Calculated properties

With harmonic transition-state theory on r2SCAN+rVV10//rev-vdW-DF2, we obtain for SiH3N(CH3)2(a) → SiH2N(CH3)2(a) + H(a) on Ti5Si3(0001)-Si/Ti (remark: the same calculation in rev-vdW-DF2 missed its lab check on barriers; run without spin, with rev-vdW-DF2's change with spin added; the program warned about an electronic state; it probably has a faster way to split) a base-10 logarithm of the forward reaction rate constant in s⁻¹ at 200 °C of 9.8, a base-10 logarithm of the forward reaction rate constant in s⁻¹ at 300 °C of 10.4, a base-10 logarithm of the forward reaction rate constant in s⁻¹ at 400 °C of 10.9, a log10 of the reverse rate coefficient in s⁻¹ per surface site at 300 °C, for unit coverages of the reacting species of -1.0 and a reactive sticking coefficient at 300 °C (log10) of 0.0.

With r²SCAN, we obtain for a Ga atom (bonded to 5 O; 3.75 Å from the defect) at an O vacancy (charge 0; the missing O was bonded to 2 In and 2 Ga; nearest metals Ga at 1.3 Å, In at 1.9 Å, In at 2.2 Å, Ga at 2.6 Å and Ga at 3.6 Å) in amorphous ternary oxide containing indium and gallium in a mole ratio of 1 to 1 (remark: such values missed their lab check; a learned potential made the glass) a ⁷¹Ga quadrupole coupling C_Q (eQV_zz/h) of -16.3 MHz and an EFG tensor asymmetry of 0.80.

With LDA + Landauer transport, we obtain for Mn substituting for Co at the Σ3 (112)[1-10] symmetric tilt grain boundary in fluorite CoSi2 (2.89 solute atoms per nm²) (remark: the same calculation in r2SCAN missed its lab check on pure metals' clean boundaries; the solute changed the boundary's structure; what a magnetic solute adds depends strongly on the functional; may not be converged) an added area-specific resistance vs. the undoped boundary of 0.57 fΩ m², an AR of 2.15 fΩ m², a mean electron reflectivity of 63.8 % and an area-normalised Landauer conductance, G/A of 0.2964 ×10¹⁵ S/m².

Calculations on a vacant As site close to the coherent, pseudomorphic In0.5Ga0.5P/GaAs(001) interface (7.7 Å into the GaAs from interface 1, site bonded to 4 Ga) with HSE06 (remark: one site in one model; the defect moves or rebonds away from this site; not converged with the cell's size; this method missed its lab check) yield a trap energy E_T − E_V for the -1/-3 transition, with respect to the GaAs valence band of 0.95 eV, a trap level (-1/-3) below E_C of GaAs of 0.30 eV, a trap energy E_T − E_V for the -1/-3 transition, with respect to the In0.5Ga0.5P valence band of 1.30 eV and a trap level (-1/-3) below E_C of In0.5Ga0.5P of 0.45 eV.

Calculations on Y_Nb in NbAl3 [I4/mmm, #139] with PBEsol on r2SCAN geometries (remark: not checked against measurements) yield a dissolution energy of Y with elemental bulk Y and Nb as reference states of 1.12 eV.

Calculations on one impact of a neutral 50 eV Kr atom on bare (100) face of Si with tilted dimers in p(2×2) periodicity (0 K slab, normal-incidence trajectory whose line lies 1.79 Å from one Si at the top and 0.84 Å from another Si 1.4 Å under the top) with PBEsol on r2SCAN geometries (remark: not checked against measurements; a longer run might end differently; not converged with the k-mesh; one trajectory, not a mean) yield a reaction energy for initial slab + free projectile → relaxed slab + outgoing species at rest of 6.82 eV.

Calculations on gaseous PH2Ph (name: phenylphosphine) with G0W0@ωB97X-D3(BJ)//ωB97X-D3(BJ) (remark: not checked against measurements) yield an IE of occupied level 13, numbered from the top with degenerate levels merged of 20.7 eV, an IE of occupied level 14, numbered from the top with degenerate levels merged of 23.7 eV and an IE of occupied level 15, numbered from the top with degenerate levels merged of 26.5 eV.

With r²SCAN, we obtain for an O vacancy near the amorphous SiO2/β-Ga2O3(010) interface (site with 3 Ga nearest neighbours, 3.7 Å into β-Ga2O3 from interface 1) (remark: one site in one model; a metastable level in HSE06; the same calculation in HSE06 missed its lab check) a (+2/+1) CTL referenced to the VBM of β-Ga2O3 of 2.32 eV and a (+1/0) CTL referenced to the VBM of β-Ga2O3 of 1.94 eV.

With r2SCAN+rVV10, we obtain for the etch step *NH2 + *NH → *N + NH3(g) (NH3 forming from NH2 and a neighbouring NH; once the site has reacted with 3 HBr) on pristine AlN(10-10) (simulation box with 0.93 nm² in-plane area) a N-H distance at the transition state (a bond that the reaction forms) of 1.28 Å, a nitrogen–hydrogen separation in the transition state for the bond that breaks of 1.57 Å, a N-Al distance at the TS (shorter of the two bonds cleaved) of 1.99 Å, a transition-state N-Al bond length, longer of the two bonds broken of 2.29 Å and a lower bound on the imaginary frequency of the transition state of 1274 cm^-1.

Calculations on C on O's site in β-Ga2O3 [C2/m] (charge -1, spin 1/2, on the O site with 3 Ga at a mean 1.87 Å, about Cs symmetry, nucleus: Ga with 6 O at 1.94 to 2.12 Å, 3.43 Å from the atom with the most spin) with PBEsol on HSE06 geometries yield a ⁶⁹Ga nuclear quadrupole coupling eQV_zz/h of 13.2 MHz and a net spin within the atom's Voronoi cell of 0.000 electrons.

Calculations on an O atom (bonded to 1 In and 2 Ga at 1.82 to 2.52 Å) in amorphous ternary oxide containing indium and gallium in a mole ratio of 1 to 2 (non-defective cell, melt-quench realization 7) with LAK on r2SCAN geometries (remark: such values missed their lab check; a learned potential made the glass) yield a C_Q (e²qQ/h) of ¹⁷O of -4.34 MHz.

With PBEsol on r2SCAN geometries, we obtain for nickel hopping between interstitial positions in HfB2 [P6/mmm, #191] (remark: not checked against measurements; may not be converged with the cell's size) a highest saddle-point energy along the Ni diffusion path relative to bulk Ni of 8.00 eV.